RuCo<sub>2</sub>Nb<sub>3</sub>Si<sub>3</sub> [P3m1] by DFT-PBEsol => density of states within about 0.2 eV of the Fermi level 0.723 states/eV per atom
Cr<sub>2</sub>TaB<sub>4</sub> [Immm] by DFT-PBEsol => density of states within about 0.2 eV of the Fermi level 0.680 states/eV per atom
Nb<sub>2</sub>Ta<sub>5</sub> [I4/mmm] by DFT (r2SCAN) => density of states within about 0.2 eV of the Fermi level 1.323 states/eV per atom
ZnTa<sub>2</sub>C [R-3m] by hybrid DFT (HSE06) => density of states within about 0.2 eV of the Fermi level 0.184 states/eV per atom, mean Fermi velocity 4.783 10⁵ m/s, shear modulus (Hill average) 101.0 GPa, Young's modulus (Hill average) 257.6 GPa, elastic constant C11 371.7 GPa, elastic constant C12 148.8 GPa
Ti3RuZn2 [P4/mmm] by DFT-PBEsol => density of states within about 0.2 eV of the Fermi level 0.451 states/eV per atom, shear modulus (Hill average) 72.46 GPa, Young's modulus (Hill average) 188.0 GPa, elastic constant C11 247.3 GPa, elastic constant C12 115.9 GPa, elastic constant C13 124.3 GPa
Zr3SSe3Te2 [P3m1], +1.2% biaxial strain in the (0001) plane by vdW-DF-cx => density of states within about 0.2 eV of the Fermi level 0.241 states/eV per atom, energy relative to the unstrained cell 2.095 meV/atom, mean in-plane stress, positive in tension 1.264 GPa
Zr<sub>2</sub>TiC<sub>2</sub> [Immm], under biaxial strain of +2% in the (001) plane by r²SCAN+SOC => density of states within about 0.2 eV of the Fermi level 0.508 states/eV per atom
Fe2Co3Ge [C2/m] by PBEsol+SOC => density of states within about 0.2 eV of the Fermi level 0.966 states/eV per atom, largest spin moment on one atom 2.445 μB, largest orbital moment on one atom, in size 0.064 μB